Relaxed structures from a DFT study of Si on In's site at the P core of the Lomer edge dislocation in InP (F-43m)

They can include metastable forms and reference structures, such as a clean host or a free molecule. Learned potentials proposed many of the starting structures, and made any amorphous part.

The defect in the dipole's cell (In279P280Si, charge -1), relaxed in r2SCAN:
560
Lattice="20.6708 -20.9767 -2.0937 20.6722 20.9767 2.0832 0 0 16.707" pbc="T T T"
In 28.916 -0.594 -0.052
In 20.705 -18.76 -0.007
P 22.862 -17.257 -0.007
P 18.739 -17.194 -0.005
In 21.272 -12.765 -0.005
In 25.4 -12.805 -0.008
In 17.209 -12.648 -0.003
In 13.119 -12.473 -0.018
P 27.555 -11.354 -0.008
P 23.354 -11.255 -0.006
P 19.282 -11.202 -0.005
P 11.022 -11.103 -0.008
P 15.217 -11.116 -0.012
In 8.949 -6.916 0
In 13.093 -6.915 -0.002
In 17.188 -6.834 -0.004
In 21.204 -6.74 -0.006
In 25.369 -6.727 -0.006
In 29.593 -6.661 -0.009
In 33.795 -6.662 -0.008
P 11.021 -5.537 -0.002
P 6.931 -5.435 -0.001
P 15.111 -5.435 -0.003
P 19.125 -5.23 -0.005
P 23.238 -5.224 -0.006
P 27.426 -5.167 -0.007
P 35.965 -5.176 -0.009
P 31.691 -5.074 -0.006
In 9.65 -1.226 -0.002
In 12.389 -1.226 -0.002
In 1.565 -0.762 0
In 5.722 -0.845 -0.001
In 16.316 -0.845 -0.005
In 20.469 -0.764 -0.007
In 24.663 -0.743 -0.003
In 38.692 -0.73 -0.01
In 34.42 -0.649 -0.022
P 29.377 -2.049 2.042
P 20.235 -20.204 2.082
In 23.128 -15.783 2.081
In 19.016 -15.733 2.084
P 25.282 -14.312 2.081
P 21.121 -14.238 2.083
P 17.114 -14.086 2.082
In 19.297 -9.755 2.084
In 23.373 -9.752 2.083
In 27.553 -9.802 2.08
In 11.022 -9.697 2.084
In 15.211 -9.706 2.077
P 8.921 -8.331 2.084
P 13.12 -8.329 2.083
P 17.264 -8.263 2.081
P 21.314 -8.22 2.083
P 25.459 -8.249 2.082
P 29.619 -8.215 2.081
In 11.021 -4.129 2.087
In 7.061 -4.017 2.089
In 14.98 -4.016 2.085
In 18.897 -3.765 2.084
In 23.015 -3.738 2.083
In 36.116 -3.653 2.076
In 27.285 -3.63 2.067
In 31.695 -3.502 2.073
P 9.07 -2.581 2.087
P 12.97 -2.579 2.086
P 5.253 -2.281 2.088
P 16.788 -2.279 2.084
P 20.878 -2.218 2.082
P 25.043 -2.203 2.084
P 38.342 -2.204 2.078
P 34.02 -2.096 2.074
In 8.507 2.008 2.086
In 13.535 2.008 2.086
In 4.215 2.184 2.087
In 17.824 2.183 2.085
In 21.999 2.213 2.089
In 26.063 2.253 2.098
In 37.303 2.254 2.081
In 33.458 2.745 2.065
In 29.894 2.78 2.064
P 11.023 3.206 2.086
P 6.462 3.611 2.087
P 15.581 3.61 2.085
P 19.849 3.717 2.086
P 23.964 3.779 2.088
P 27.782 4.07 2.089
P 35.569 4.058 2.077
P 31.689 4.468 2.09
In 8.947 8.007 2.086
In 13.102 8.006 2.085
In 17.322 8.167 2.083
In 21.454 8.203 2.08
In 25.529 8.299 2.063
In 29.585 8.525 2.085
P 11.025 9.6 2.086
P 15.167 9.619 2.085
P 19.371 9.713 2.082
P 23.453 9.752 2.073
P 27.486 9.871 2.076
In 25.524 14.146 2.082
In 17.351 14.243 2.084
In 21.511 14.234 2.083
P 23.587 15.748 2.082
P 19.477 15.751 2.083
P 30.573 1.378 4.141
In 20.708 -18.76 4.17
P 22.864 -17.257 4.17
P 18.743 -17.194 4.172
In 21.273 -12.764 4.172
In 25.4 -12.804 4.17
In 17.207 -12.652 4.171
In 13.132 -12.452 4.174
P 27.554 -11.352 4.17
P 23.355 -11.253 4.172
P 19.281 -11.205 4.171
P 11.021 -11.101 4.174
P 15.23 -11.103 4.173
In 8.949 -6.924 4.175
In 13.092 -6.921 4.173
In 17.184 -6.841 4.172
In 21.204 -6.739 4.171
In 25.375 -6.719 4.165
In 29.595 -6.654 4.167
In 33.794 -6.656 4.167
P 11.02 -5.543 4.174
P 6.931 -5.441 4.175
P 15.109 -5.438 4.172
P 19.121 -5.234 4.171
P 23.239 -5.223 4.171
P 27.431 -5.153 4.159
P 35.965 -5.172 4.165
P 31.692 -5.064 4.163
In 9.65 -1.226 4.174
In 12.389 -1.226 4.174
In 1.57 -0.763 4.176
In 5.724 -0.846 4.175
In 16.315 -0.847 4.172
In 20.468 -0.767 4.171
In 24.678 -0.735 4.173
In 38.704 -0.732 4.167
In 28.945 -0.647 4.165
In 34.441 -0.649 4.167
P 7.935 0.616 4.174
P 14.106 0.616 4.173
P 3.756 0.739 4.176
P 18.284 0.738 4.172
P 22.476 0.769 4.174
P 26.681 0.842 4.174
P 36.702 0.843 4.168
P 32.804 1.372 4.156
In 11.022 4.802 4.174
In 6.657 5.104 4.175
In 15.385 5.103 4.173
In 19.584 5.192 4.174
In 23.693 5.243 4.175
In 27.687 5.508 4.182
In 35.689 5.495 4.167
In 31.691 5.824 4.182
P 8.922 6.441 4.175
P 13.122 6.44 4.174
P 17.432 6.662 4.174
P 21.592 6.735 4.172
P 25.591 6.895 4.172
P 29.585 7.131 4.171
P 33.797 7.128 4.167
In 11.023 11.166 4.174
In 15.166 11.172 4.174
In 19.347 11.218 4.17
In 23.424 11.209 4.162
In 27.496 11.278 4.168
P 17.262 12.72 4.172
P 21.407 12.747 4.167
P 25.444 12.718 4.168
P 13.098 12.759 4.175
In 19.699 17.238 4.172
In 23.815 17.212 4.172
P 21.835 18.759 4.172
P 20.235 -20.204 6.258
In 23.128 -15.783 6.258
In 19.016 -15.733 6.26
P 25.282 -14.313 6.258
P 21.12 -14.239 6.26
P 17.114 -14.086 6.26
In 19.298 -9.755 6.258
In 27.554 -9.798 6.257
In 11.022 -9.697 6.264
In 15.212 -9.705 6.268
In 23.378 -9.746 6.259
P 8.921 -8.331 6.265
P 13.12 -8.328 6.263
P 17.265 -8.262 6.264
P 21.315 -8.219 6.259
P 25.464 -8.239 6.258
P 29.62 -8.21 6.257
In 11.02 -4.13 6.26
In 7.061 -4.018 6.261
In 14.979 -4.017 6.26
In 18.895 -3.768 6.259
In 23.014 -3.737 6.259
In 27.273 -3.651 6.259
In 36.119 -3.657 6.255
In 31.699 -3.513 6.257
P 9.07 -2.581 6.261
P 12.97 -2.58 6.261
P 5.254 -2.281 6.263
P 16.787 -2.28 6.26
P 20.875 -2.221 6.259
P 25.043 -2.205 6.26
P 38.345 -2.206 6.254
P 29.366 -2.097 6.256
P 34.024 -2.104 6.257
In 8.507 2.007 6.263
In 13.534 2.007 6.262
In 4.216 2.184 6.264
In 17.823 2.182 6.26
In 22 2.214 6.261
In 26.073 2.257 6.259
In 37.307 2.256 6.255
In 29.909 2.743 6.262
In 33.469 2.744 6.254
P 11.022 3.205 6.262
P 6.463 3.611 6.263
P 15.58 3.61 6.261
P 19.847 3.717 6.262
P 23.966 3.779 6.259
P 27.803 4.063 6.261
P 35.576 4.061 6.255
P 31.687 4.456 6.257
In 8.945 8.008 6.263
In 13.098 8.008 6.263
In 17.314 8.171 6.263
In 21.441 8.21 6.26
In 25.501 8.332 6.261
In 29.581 8.53 6.258
P 11.022 9.603 6.264
P 15.161 9.623 6.264
P 19.36 9.718 6.261
P 23.428 9.774 6.261
P 27.48 9.876 6.259
In 25.524 14.14 6.259
In 17.351 14.244 6.26
In 21.515 14.226 6.26
P 19.481 15.746 6.26
P 23.588 15.744 6.259
In 20.705 -18.76 8.347
P 22.862 -17.258 8.346
P 18.739 -17.194 8.348
In 21.273 -12.764 8.347
In 25.401 -12.804 8.346
In 17.209 -12.648 8.345
P 27.555 -11.352 8.344
P 23.356 -11.253 8.346
P 19.282 -11.202 8.347
In 8.949 -6.915 8.349
In 13.094 -6.915 8.349
In 17.189 -6.833 8.349
In 21.205 -6.74 8.347
In 29.595 -6.654 8.347
In 33.794 -6.655 8.348
P 15.112 -5.434 8.35
P 19.126 -5.229 8.349
P 23.239 -5.223 8.347
P 35.964 -5.171 8.347
In 9.65 -1.227 8.35
In 12.389 -1.227 8.35
In 16.314 -0.847 8.349
In 20.468 -0.767 8.348
In 24.678 -0.735 8.347
In 38.704 -0.733 8.341
In 28.944 -0.647 8.348
In 34.441 -0.649 8.347
P 14.105 0.615 8.35
P 18.284 0.737 8.348
P 22.475 0.769 8.347
P 26.68 0.842 8.342
P 36.702 0.843 8.343
In 15.385 5.103 8.35
In 19.584 5.192 8.349
In 23.693 5.243 8.344
In 27.687 5.508 8.339
In 35.689 5.495 8.342
In 31.691 5.824 8.333
P 21.592 6.735 8.348
P 25.591 6.895 8.349
P 29.584 7.131 8.345
P 33.797 7.128 8.347
In 27.496 11.278 8.35
In 19.701 17.237 8.348
In 23.816 17.212 8.347
P 21.836 18.758 8.348
In 13.119 -12.473 8.365
P 11.022 -11.103 8.356
P 15.218 -11.116 8.357
In 25.375 -6.719 8.351
P 11.021 -5.537 8.35
P 6.931 -5.435 8.351
P 27.432 -5.153 8.359
P 31.692 -5.063 8.351
In 1.57 -0.763 8.353
In 5.724 -0.846 8.351
P 7.936 0.615 8.351
P 3.756 0.739 8.352
P 30.573 1.378 8.381
P 32.804 1.372 8.352
In 11.022 4.802 8.351
In 6.657 5.104 8.352
P 8.922 6.44 8.351
P 13.122 6.44 8.351
P 17.432 6.661 8.35
In 11.023 11.169 8.351
In 15.164 11.175 8.352
In 19.346 11.22 8.351
In 23.424 11.21 8.359
P 17.26 12.723 8.351
P 21.407 12.748 8.354
P 25.444 12.718 8.35
P 13.097 12.765 8.352
P 20.226 -20.203 10.436
In 23.128 -15.784 10.435
In 19.017 -15.734 10.435
P 25.283 -14.313 10.434
P 21.121 -14.239 10.435
P 17.12 -14.079 10.435
In 19.299 -9.755 10.436
In 23.374 -9.752 10.435
In 27.554 -9.802 10.433
In 11.023 -9.685 10.436
In 15.217 -9.697 10.436
P 8.922 -8.322 10.439
P 13.123 -8.322 10.438
P 17.27 -8.258 10.437
P 21.315 -8.219 10.436
P 25.46 -8.249 10.434
P 29.62 -8.215 10.433
In 11.021 -4.127 10.439
In 7.061 -4.015 10.44
In 14.98 -4.015 10.438
In 18.898 -3.764 10.438
In 23.016 -3.738 10.435
In 36.116 -3.653 10.436
In 31.695 -3.502 10.442
P 9.071 -2.579 10.439
P 12.971 -2.578 10.439
P 5.253 -2.279 10.441
P 16.789 -2.279 10.438
P 20.879 -2.217 10.438
P 25.043 -2.203 10.436
P 38.341 -2.202 10.432
P 34.019 -2.097 10.44
In 8.507 2.007 10.44
In 13.535 2.007 10.438
In 4.215 2.184 10.441
In 17.824 2.182 10.436
In 21.998 2.212 10.432
In 26.063 2.253 10.42
In 37.303 2.254 10.43
In 33.458 2.746 10.443
P 11.023 3.205 10.439
P 6.462 3.611 10.44
P 15.581 3.609 10.438
P 19.848 3.716 10.437
P 23.963 3.779 10.431
P 27.782 4.07 10.432
P 35.57 4.059 10.432
P 31.689 4.468 10.424
In 8.947 8.008 10.439
In 13.102 8.007 10.44
In 17.322 8.168 10.44
In 21.453 8.204 10.44
In 29.585 8.526 10.431
P 11.025 9.602 10.439
P 15.166 9.62 10.44
P 19.371 9.713 10.439
P 23.453 9.753 10.449
P 27.486 9.872 10.441
In 25.524 14.146 10.436
In 17.349 14.245 10.44
In 21.511 14.234 10.439
P 23.587 15.748 10.437
P 19.477 15.751 10.439
In 27.286 -3.63 10.451
P 29.377 -2.049 10.471
In 29.893 2.78 10.459
In 25.529 8.3 10.459
In 20.7 -18.759 12.524
P 22.859 -17.257 12.523
P 18.733 -17.192 12.525
In 21.273 -12.765 12.524
In 25.401 -12.805 12.522
In 17.21 -12.647 12.525
In 13.129 -12.446 12.527
P 27.556 -11.354 12.522
P 23.355 -11.255 12.524
P 19.284 -11.202 12.524
P 11.026 -11.087 12.528
P 15.23 -11.102 12.526
In 8.949 -6.913 12.528
In 13.094 -6.915 12.527
In 17.188 -6.834 12.526
In 21.204 -6.74 12.524
In 25.369 -6.727 12.523
In 29.594 -6.661 12.522
In 33.795 -6.661 12.522
P 11.022 -5.536 12.528
P 6.931 -5.434 12.529
P 15.111 -5.434 12.527
P 19.125 -5.23 12.526
P 23.239 -5.224 12.524
P 27.426 -5.167 12.525
P 35.965 -5.176 12.52
P 31.692 -5.073 12.521
In 9.65 -1.226 12.528
In 12.39 -1.225 12.528
In 1.564 -0.761 12.53
In 5.722 -0.845 12.529
In 16.317 -0.845 12.527
In 20.469 -0.763 12.527
In 24.664 -0.743 12.523
In 38.69 -0.729 12.52
In 34.419 -0.649 12.536
P 7.935 0.616 12.528
P 14.108 0.616 12.526
P 3.753 0.74 12.53
P 18.288 0.738 12.524
P 22.48 0.771 12.521
P 26.661 0.839 12.508
P 36.682 0.849 12.521
In 11.026 4.801 12.528
In 6.658 5.104 12.528
In 15.396 5.101 12.528
In 19.603 5.187 12.529
In 23.721 5.231 12.525
In 27.755 5.454 12.544
In 35.702 5.501 12.509
In 31.673 5.804 12.511
P 8.925 6.44 12.527
P 13.129 6.438 12.527
P 17.446 6.657 12.528
P 21.617 6.725 12.527
P 29.592 7.138 12.534
P 33.782 7.102 12.545
In 11.024 11.166 12.528
In 15.167 11.172 12.528
In 19.348 11.218 12.527
In 23.423 11.216 12.527
In 27.498 11.288 12.523
P 17.263 12.72 12.527
P 25.443 12.723 12.524
P 13.099 12.759 12.527
P 21.405 12.751 12.527
In 19.698 17.241 12.527
In 23.815 17.214 12.525
P 21.834 18.76 12.525
In 28.916 -0.595 12.566
P 32.755 1.393 12.554
P 25.648 6.848 12.553
P 30.516 1.525 12.705
P 20.227 -20.203 14.613
In 23.128 -15.784 14.611
In 19.017 -15.734 14.614
P 25.283 -14.313 14.611
P 21.12 -14.239 14.613
P 17.12 -14.079 14.614
In 19.298 -9.755 14.613
In 23.374 -9.752 14.612
In 27.553 -9.803 14.61
In 11.023 -9.685 14.619
In 15.216 -9.697 14.616
P 8.922 -8.322 14.617
P 13.123 -8.322 14.616
P 17.27 -8.258 14.615
P 21.315 -8.22 14.613
P 25.46 -8.249 14.612
P 29.62 -8.217 14.61
In 11.02 -4.127 14.617
In 7.061 -4.015 14.618
In 14.98 -4.015 14.615
In 18.896 -3.765 14.614
In 23.012 -3.74 14.612
In 27.268 -3.652 14.612
In 36.119 -3.661 14.609
In 31.693 -3.522 14.611
P 9.071 -2.578 14.616
P 12.97 -2.578 14.616
P 5.253 -2.279 14.618
P 16.788 -2.279 14.615
P 20.877 -2.219 14.613
P 25.039 -2.204 14.614
P 38.338 -2.202 14.608
P 29.361 -2.092 14.611
P 34.013 -2.115 14.611
In 8.508 2.007 14.617
In 13.548 2.009 14.616
In 4.213 2.184 14.618
In 17.856 2.185 14.614
In 22.07 2.218 14.614
In 26.169 2.232 14.612
In 37.297 2.255 14.609
In 33.5 2.745 14.608
Si 30.061 2.824 14.615
P 11.029 3.205 14.616
P 6.462 3.611 14.617
P 15.601 3.608 14.615
P 19.896 3.711 14.615
P 24.068 3.773 14.613
P 28.081 3.905 14.613
P 35.576 4.083 14.608
P 31.61 4.38 14.611
In 8.948 8.007 14.616
In 13.103 8.006 14.615
In 17.323 8.167 14.615
In 21.455 8.203 14.613
In 25.52 8.319 14.614
In 29.589 8.548 14.611
P 11.026 9.6 14.616
P 15.168 9.619 14.616
P 19.372 9.712 14.614
P 23.446 9.762 14.614
P 27.484 9.882 14.612
In 25.524 14.147 14.613
In 17.351 14.243 14.615
In 21.512 14.235 14.614
P 23.587 15.749 14.613
P 19.477 15.751 14.615
P 30.515 1.527 16.524
P 7.935 0.616 16.705
P 14.107 0.615 16.705
P 3.753 0.739 16.707
P 18.287 0.738 16.704
P 22.479 0.771 16.707
P 26.66 0.84 16.716
P 36.684 0.848 16.697
P 32.755 1.392 16.661
In 11.026 4.801 16.703
In 6.658 5.104 16.705
In 15.396 5.101 16.702
In 19.603 5.187 16.701
In 23.721 5.231 16.7
In 27.755 5.453 16.684
In 35.702 5.501 16.708
In 31.673 5.804 16.71
P 8.925 6.439 16.704
P 13.129 6.438 16.703
P 17.447 6.657 16.703
P 21.617 6.725 16.699
P 25.648 6.848 16.675
P 29.592 7.137 16.689
P 33.782 7.102 16.675
In 11.025 11.164 16.704
In 15.167 11.171 16.704
In 19.349 11.218 16.702
In 23.423 11.216 16.701
In 27.498 11.288 16.702
P 17.263 12.719 16.703
P 25.443 12.723 16.701
P 13.099 12.758 16.704
P 21.406 12.751 16.702
In 19.697 17.241 16.703
In 23.814 17.215 16.702
P 21.833 18.76 16.702
